{"compound": "W3MnB4", "space_group": "#25", "method": "r2SCAN meta-GGA", "formation energy [eV per atom]": -0.40}
{"compound": "BaWS4", "space_group": "#14", "method": "r2SCAN+rVV10", "formation energy [eV per atom]": -1.26}
{"compound": "Ag2Co2GeO6", "space_group": "#12", "method": "r2SCAN+U", "formation energy [eV per atom]": -1.13}
{"compound": "Ba2MgHfSe5", "space_group": "#36", "method": "r2SCAN+rVV10", "formation energy [eV per atom]": -1.90}
{"compound": "Sc3CoPd2", "space_group": "#123", "method": "r2SCAN meta-GGA", "formation energy [eV per atom]": -0.72}
{"compound": "SrCd2Ga2", "space_group": "#139", "method": "r2SCAN meta-GGA", "formation energy [eV per atom]": -0.41}
{"compound": "Sr2Co2GaC", "space_group": "#71", "method": "r2SCAN meta-GGA", "formation energy [eV per atom]": -0.13}
{"compound": "C6H16Br2GeP2", "space_group": "#15", "method": "r2SCAN+rVV10", "formation energy [eV per atom]": -0.26}